LDA on r2SCAN+rVV10 geometries gives a slab model of the monoclinic Hf₀.₅Zr₀.₅O₂ (111) surface (P21/c, free-standing, 6 cation layers) (Hf/Zr alternating planes, non-passivated, 1 Sr_Hf and 1 V_O in each 49 Å² cell, dopants placed in the second cation layer) (remark: not checked against measurements) a solution energy (taking up rock-salt SrO and giving off monoclinic HfO2) of 0.276 eV per Sr and a change on doping in the vacuum-level step (face near the dopants minus far face) of -0.29 eV.
LDA on r2SCAN+rVV10 geometries predicts that a free-standing (010) slab of polar orthorhombic (Pca21) ZrO₂ with 6 cation layers (polar axis along c, 2×1 supercell, clean surfaces, 1 Sr substituting for Zr in the outermost cation layer, 1 O vacancy, both per 54 Å² supercell) (remark: not checked against measurements) has a solution energy (taking up rock-salt SrO and giving off monoclinic ZrO2) of -1.109 eV per Sr and a change on doping in the vacuum-level step (face near the dopants minus far face) of -1.31 eV.